tetragonal (P42/nmc) HfO$_{2}$ co-doped with 12.5 at.% Sc and 6.25 at.% W (cation basis), stress-free, Hf$_{26}$Sc$_{4}$W$_{2}$O$_{64}$ SQS supercell, one configuration; r²SCAN+rVV10 (remark: not checked against measurements; the tetragonal cell is distorted, and is tetragonal only on average); shortest pseudocubic lattice parameter: 5.044 Å; intermediate pseudo-cubic cell parameter: 5.070 Å; maximum pseudocubic lattice parameter: 5.161 Å
substitutional rhenium on an zirconium site in a-Ru$_{50}$Zr$_{50}$, avg. over sites; DFT (r2SCAN) (remark: this method missed its lab check; a learned potential made the glass; only 1 site gave a value; sites were chosen for an easy hop of the host's atom); vacancy-mechanism activation energy referenced to Zr self-diffusion, ΔE$_{m}$ − E$_{b}$ with E$_{b}$ positive for attraction: 0.54 eV
gaseous Co(OAc)3, name: tris(acetato)cobalt; B2GP-PLYP-D3(BJ)//ωB97X-D3(BJ) (remark: not checked against measurements); vertical electron affinity: 1.12 eV; adiabatic electron affinity (AEA): 3.53 eV
α-Al$_{2}$O$_{3}$, Mn at the Al position, net magnetization 4 μB (q = 0), 5 μB (q = -1); DFT (r2SCAN) (remark: such values missed their lab check); FWHM at 0 K of the luminescence from electron capture by a centre of charge 0: 0.77 eV; emission linewidth at 0 K for hole capture by the -1 charge state: 0.70 eV
amorphous ZrF4, reaction Zr(py)2* + 4 F* → Zr vacancy + ZrF4(py)2(g) (py = pyridine) at a top Zr atom (originally bonded to 6 F), 1.39 nm² cell; ωB97M-V//r²SCAN+rVV10 (remark: not checked against measurements; one site of one small amorphous model); energy to desorb the etch product: 3.97 eV
indium gallium oxide (amorphous, 1 In per 1 Ga), In atom (bonded to 4 O at 2.04 to 2.11 Å), quenched structure 7, no defects; HSE06 on r²SCAN geometries (remark: such values missed their lab check, which had only other elements; a learned potential made the glass); QCC C_Q for In-115: -344 MHz
Mo (Im$\bar{3}$m, cubic), substitutional Y (Mo site) at the mixed-character 1/2⟨111⟩ dislocation with 71° between line and Burgers vector, Burgers vector b = 1/2⟨111⟩, ξ = ⟨111⟩, glide on (110), linear defect density of 1 per 8.1 Å; DFT (PBEsol); nearest-neighbor distance of Y at the dislocation core: 2.80 Å; Loewdin partial charge of the yttrium atom at the dislocation core: -0.33 e; lowest-energy site to core center distance: 2.2 Å; Voronoi excess volume of its most favourable core site before segregation: 12.4 %
the aqueous oxidation of the In-P bond of In(OH)2(H2O)-PH2 (a cluster model of InP) by H2O2, 2 further explicit waters, etchant at 1 mol/L, multistep oxidation; ωB97M-V/SMD//B3LYP-D4 (remark: this method missed its lab check; includes the metal's uptake of water; the metal may hold too few waters); ΔE$_{el}$(separated reactants → reactant complex): -77.1 kJ mol⁻¹; electronic energy of the first intermediate relative to the separated reactants (with the bond whole and no new group other than water on the metal after the oxidant has split): -388.6 kJ/mol; electronic energy of the second intermediate relative to the separated reactants (with the bond whole and a new group other than water on the metal after the oxidant has split): -387.8 kJ/mol; E(TS3) − E(separated reactants) for the step with 2 H transfers: -350.2 kJ mol⁻¹; electronic energy of the third intermediate relative to the separated reactants (with the bond whole and a new group other than water on the metal after the oxidant has split): -386.7 kJ/mol; electronic energy of the fourth transition state relative to the separated reactants (In-O forms): -368.6 kJ/mol
epitaxial Al$_{0.25}$Ga$_{0.75}$N on GaN(0001) with no misfit strain relaxation, N vacancy (charge +3; 3.6 Å into the GaN from the interface at the N face (000-1) of GaN; nearest its centre are Ga at 2.4 Å, Ga at 2.4 Å and Ga at 2.4 Å) in a stack; PBEsol on HSE06 geometries (remark: atoms' shifts narrowly missed their lab check; one small model of the interface; the alloy is an ordered stand-in); defect-induced initial-state N 1s core-level shift for one atom 3.3 Å from the defect center: 1.18 eV
α-cristobalite SiO$_{2}$(101) with a single-silanol density of 4.9 nm⁻², band of the bend of OH bonded to Si (the higher in wavenumber of 2 such; one mode per cell) at the reacting site after the step O-H* + Hf(OMe)4 → O-Hf(OMe)3* + MeOH, slab model with a cell area of 1.6 nm²; rev-vdW-DF2 (remark: such values missed their lab check in r2SCAN+rVV10; the product may have lower forms); harmonic frequency ω: 1064 cm^-1
wurtzite-structure ZnO with 4.17% cation-site occupancy by gallium and 2.08% charge-compensating metal-site vacancies, stress-free, single Zn$_{45}$Ga$_{2}$O$_{48}$ special quasirandom structure, collective polarization reversal through the hexagonal-BN-like intermediate; DFT-LDA; P$_{s}$ = ΔP/2 along the c axis: 87.7 μC/cm²
[WO(C$_{2}$HO$_{4}$)(C$_{2}$O$_{4}$)$_{2}$(H$_{2}$O)]⁻ in aqueous solution, pentagonal bipyramidal, singlet, ligand bound by 5 carboxyl O, protonated at carboxyl O; ligand, in any protonation state: oxalate; B3LYP-D4/C-PCM with no outer waters; highest harmonic frequency: 3752 cm^-1
Ni2Al3 (P-3m1), S migration by the interstitial mechanism, at rest S takes a site of Ni and pushes that atom out, in the fastest direction, within the (001) plane, under 1 bar each of H2S and H2, as if the solution stayed dilute and no compound formed; PBEsol + harmonic transition-state theory on rescaled r²SCAN geometries and vibrations (remark: not checked against measurements; the lowest interstitial has a host atom off its site, which may take a high barrier to reach; in the undisturbed crystal it would dissolve less, bind to vacancies more strongly and perhaps move faster; one saddle of the network is mostly a move of host atoms, with an assumed prefactor; reaching this path from the most stable site may cost more); log10 permeability in atoms/(m·s) at 100 °C: -5.4; log10 permeability in atoms/(m·s) at 400 °C: 6.1; log10 permeability in atoms/(m·s) at 800 °C: 11.4
Ni impurity at the hcp Ru (20$\bar{2}$1)[1$\bar{2}$10] symmetric tilt GB, substitutional (Ru replaced), solute loading 1.39 atoms per nm²; r²SCAN + Landauer transport (remark: this method missed its lab check on pure metals' clean boundaries; may not be converged); solute-induced increase in specific grain boundary resistance: 0.031 fΩ m²; specific resistance: 0.497 fΩ m²; R̄: 42.8 %; ballistic Landauer conductance per unit area: 0.8605 ×10¹⁵ S/m²
indium gallium oxide (amorphous, 3 In per 1 Ga), hydroxyl's O at an O vacancy holding two H (charge +2); DFT (r2SCAN) (remark: such values missed their lab check; a learned potential made the glass; some sites include a lasting rearrangement of the glass); 8-site mean of the magnitude of C_Q = eQV_zz/h for O-17: 5.09 MHz; ¹⁷O NMR quadrupolar coupling magnitude abs(C_Q), lowest of 8 sites: 3.59 MHz; maximum absolute nuclear quadrupole coupling constant C_Q of oxygen-17 among 8 sites: 6.28 MHz; SD (1σ) of abs(C_Q) for ¹⁷O over 8 sites: 0.92 MHz; average absolute ¹⁷O quadrupole coupling constant C_Q for the 4 sites where O is bonded to 2 In and 1 Ga: 5.25 MHz; average of abs(C_Q) for oxygen-17 over the 3 sites where it is bound to 3 In: 4.79 MHz
carbon interstitial near the heterointerface of an amorphous HfO$_{2}$ film on amorphous InGaZn$_{4}$O$_{7}$, 1.7 Å from interface 2 on the a-InGaZn$_{4}$O$_{7}$ side, q = +4: 3 O neighbours, q = +2: 2 O + 1 Zn neighbours; hybrid DFT (HSE06) (remark: one site in one model; one charge is only metastable; not converged with the cell's size; this method missed its lab check); thermodynamic transition level ε(+4/+2) relative to the valence band maximum of amorphous InGaZn$_{4}$O$_{7}$: 3.51 eV; CTL (+4/+2) depth below the a-InGaZn$_{4}$O$_{7}$ CBM: -1.04 eV; thermodynamic transition level ε(+4/+2) relative to the valence band maximum of amorphous HfO$_{2}$: 3.54 eV; CTL (+4/+2) depth below the a-HfO$_{2}$ CBM: 2.02 eV